Simulation summary

1. rhombohedral BiSbSTe$_2$ (space group R3m, rhombohedral), 2D form, 3 layers: optB88-vdW (remark: doubtful) ionization energy 4.21 eV
2. trigonal Ti$_2$HfSnO$_8$ (space group P3m1, trigonal): MACE-MPA-0+D3(BJ) (machine-learned potential) volume 27.4 Å³/atom
3. (001)-oriented fcc nickel surface, 3.5 Å film: GGA-PBEsol density of states within about 0.2 eV of the Fermi level 1.682 states/eV per atom, spin polarisation near the Fermi level -76.70 %, largest spin moment on one atom 0.698 μB
4. ZrTi2N3 (space group P-3m1), (10-10) surface, 10.6 Å film: r2SCAN meta-GGA calculated band gap 0.00 eV
5. rhombohedral MoSi$_7$C$_8$ (space group R3m, rhombohedral), $\mathrm{Ga_{Si}}$ center (site 5 of 7), 3.57% Ga: r2SCAN meta-GGA (remark: doubtful: the average over energy may be far from the value at the Fermi level itself, and can even change the other way) density of states within about 0.4 eV of the Fermi level 0.100 states/eV per atom
6. tetragonal Sn$_3$CdPb$_2$Te$_6$ (space group P4/mmm, tetragonal), neutral $\mathrm{Cd_{Te}}$ center (next to 1 Cd, 1 Pb and 4 Sn), 24-atom cell, from the pure elements: RPBE (remark: doubtful: it includes the strain energy of another functional's geometry) defect formation energy 1.28 eV
7. In2CO (space group R3m), neutral O interstitial, 28-atom cell: GGA-PBE density of states within about 0.4 eV of the Fermi level 0.186 states/eV per atom
8. monoclinic Al$_5$BP$_6$ (space group Cm, monoclinic), neutral $\mathrm{H_{i}}$ center, 36-atom cell, from the pure elements: MACE-MPA-0 (machine-learned potential) defect formation energy -0.28 eV
9. (11$\bar{2}$0)-oriented trigonal AlIn$_2$AsSb$_2$ surface (space group P3m1, trigonal), 6.7 Å film: GGA-PBEsol ionization energy 4.75 eV
10. (11$\bar{2}$0)-oriented trigonal Al$_3$CuNi surface (space group P$\bar{3}$m1, trigonal), 4.1 Å film: GGA-PBEsol (remark: doubtful) density of states within about 0.2 eV of the Fermi level 0.606 states/eV per atom
11. (001)-oriented monoclinic PtIrSi$_2$ surface (space group P2$_1$/m, monoclinic), 18.3 Å film: optB86b-vdW work function 4.91 eV
12. (100)-oriented orthorhombic PtZrSi$_2$ surface (space group Pmn2$_1$, orthorhombic), 6.1 Å film: BLYP work function 3.94 eV
13. Hg, (101) film, about 12 Å thick, with Zn for the outermost Hg: WC work function 4.40 eV
14. Ta2O5 (space group Pmmn), (010) surface, 19.5 Å film: DFT-LDA ionization energy 5.78 eV
15. Sn2ZrTiO6 (space group P4mm): DFT-LDA (remark: doubtful: it includes the strain energy of another functional's geometry) energy of formation -2.67 eV/atom
16. (11$\bar{2}$0)-oriented hexagonal BiIn$_2$ surface (space group P$\bar{6}$m2, hexagonal), 10.9 Å film: DFT-LDA work function 4.28 eV